DFT results

With HSE06 on r²SCAN geometries, we obtain for an O atom (bonded to 2 In, 1 Ga and 1 Zn; to 2 In and 1 Ga without the defect; 3.20 Å from the defect) at interstitial H (charge -1; as H on metal; nearest metals In at 1.8 Å, In at 1.9 Å, Ga at 3.1 Å, Ga at 3.2 Å and Zn at 3.4 Å) in InGaZnO<sub>4</sub> in the amorphous phase (remark: such values missed their lab check; a learned potential made the glass; usually not the lowest form at this charge; includes a lasting rearrangement of the glass) an oxygen-17 quadrupolar coupling C_Q of 5.15 MHz. Calculations on an O atom (bonded to 4 Ga; to 3 Ga without the defect; 2.76 Å from the defect) at an O vacancy (charge +2; the missing O was bonded to 3 Ga; nearest metals Ga at 1.7 Å, Ga at 2.0 Å, Ga at 2.0 Å, Ga at 3.0 Å and Ga at 3.5 Å) in Ga<sub>2</sub>O<sub>3</sub> in the amorphous phase with r²SCAN (remark: such values missed their lab check; a learned potential made the glass; includes a lasting rearrangement of the glass) yield an oxygen-17 quadrupolar coupling C_Q of -3.53 MHz and an electric field gradient asymmetry parameter of 0.39. With LAK on r²SCAN geometries, we obtain for an O atom (bonded to 2 In and 1 Ga; 3.64 Å from the defect) at an O vacancy holding one H (charge +1; as H on metal; the missing O was bonded to 4 In; nearest metals In at 2.0 Å, In at 2.3 Å, In at 2.6 Å, In at 2.7 Å and Ga at 3.4 Å) in amorphous multicomponent oxide with In, Ga and Zn cations in a mole ratio of 10:1:1 (remark: such values missed their lab check; a learned potential made the glass) an oxygen-17 quadrupolar coupling C_Q of 4.10 MHz. Calculations on an O atom (bonded to 3 Ga; 3.79 Å from the defect) at interstitial H (charge -1; as a hydroxyl; nearest metals Ga at 2.5 Å, Ga at 2.5 Å, Zn at 2.6 Å, Zn at 2.7 Å and Ga at 3.1 Å) in amorphous Ga-Zn oxide (Ga:Zn = 2:1) with HSE06 on r²SCAN geometries (remark: such values missed their lab check; a learned potential made the glass; metals trap two of the electrons, and in HSE06 such forms are almost never as stable as charge +1; includes a lasting rearrangement of the glass) yield an oxygen-17 quadrupolar coupling C_Q of 5.75 MHz. With LAK on r²SCAN geometries, we obtain for an O atom (bonded to 1 In, 1 Ga and 2 Zn; 3.87 Å from the defect) at an O vacancy holding one H (charge -1; as H on metal; the missing O was bonded to 3 In and 1 Zn; nearest metals In at 1.7 Å, Zn at 2.1 Å, In at 2.5 Å, In at 2.6 Å and In at 3.4 Å) in amorphous multicomponent oxide with In, Ga and Zn cations in a mole ratio of 5:1:3 (remark: such values missed their lab check; a learned potential made the glass; it may ionize in a larger cell; metals trap two of the electrons, and in HSE06 such forms are almost never as stable as charge +1; the sign means little, as η is near 1) an oxygen-17 quadrupolar coupling C_Q of -2.46 MHz. Calculations on an O atom (bonded to 1 Ga and 2 Zn; 2.62 Å from the defect) at interstitial H (charge -1; as H on metal; nearest metals Zn at 1.7 Å, In at 2.0 Å, Ga at 2.9 Å, Zn at 2.9 Å and Zn at 3.2 Å) in amorphous multicomponent oxide with In, Ga and Zn cations in a mole ratio of 3:1:2 with r²SCAN (remark: such values missed their lab check; a learned potential made the glass; usually not the lowest form at this charge) yield an oxygen-17 quadrupolar coupling C_Q of 5.08 MHz and an electric field gradient asymmetry parameter of 0.47. With HSE06 on r²SCAN geometries, we obtain for an O atom (bonded to 3 Ga; 2.70 Å from the defect) at an O vacancy holding one H (charge -1; as H on metal; the missing O was bonded to 3 Ga; nearest metals Ga at 1.6 Å, In at 1.8 Å, Ga at 2.1 Å, Ga at 3.1 Å and Ga at 3.4 Å) in amorphous indium-gallium oxide (1:5 In:Ga) (remark: such values missed their lab check; a learned potential made the glass; metals trap two of the electrons, and in HSE06 such forms are almost never as stable as charge +1) an oxygen-17 quadrupolar coupling C_Q of 4.69 MHz. Calculations on an O atom (bonded to 3 In and 1 Zn at 2.12 to 2.32 Å) in amorphous In-Zn oxide (In:Zn = 1:1) (defect-free, quenched sample 4) with HSE06 on r²SCAN geometries (remark: such values missed their lab check; a learned potential made the glass) yield an oxygen-17 quadrupolar coupling C_Q of 3.15 MHz. With r²SCAN with semicore states, we obtain for an O atom (bonded to 1 Ga and 2 Zn at 1.82 to 1.96 Å) in amorphous multicomponent oxide with In, Ga and Zn cations in a mole ratio of 2:1:2 (defect-free, quenched sample 2) (remark: such values missed their lab check; a learned potential made the glass) an oxygen-17 quadrupolar coupling C_Q of -3.69 MHz. Calculations on an O atom (bonded to 1 In and 2 Ga; 2.62 Å from the defect) at an O vacancy (charge +2; the missing O was bonded to 1 In and 2 Ga; nearest metals Ga at 2.1 Å, Ga at 2.3 Å, Ga at 2.5 Å, In at 2.9 Å and Ga at 2.9 Å) in amorphous multicomponent oxide with In, Ga and Zn cations in a mole ratio of 1:4:1 with HSE06 on r²SCAN geometries (remark: such values missed their lab check; a learned potential made the glass) yield an oxygen-17 quadrupolar coupling C_Q of 5.16 MHz. With LAK on r²SCAN geometries, we obtain for an O atom (bonded to 1 In, 2 Ga and 1 Zn; 2.31 Å from the defect) at interstitial H (charge -1; as H on metal; nearest metals Ga at 1.8 Å, In at 1.8 Å, Zn at 2.5 Å, In at 2.8 Å and Ga at 2.8 Å) in amorphous multicomponent oxide with In, Ga and Zn cations in a mole ratio of 4:2:3 (remark: such values missed their lab check; a learned potential made the glass; usually not the lowest form at this charge) an oxygen-17 quadrupolar coupling C_Q of -2.21 MHz. With LAK on r²SCAN geometries, we obtain for an O atom (bonded to 3 In and 1 Ga at 1.85 to 2.28 Å) in amorphous In-Ga oxide (In:Ga = 1:1) (defect-free, quenched sample 4) (remark: such values missed their lab check; a learned potential made the glass) an oxygen-17 quadrupolar coupling C_Q of -1.93 MHz.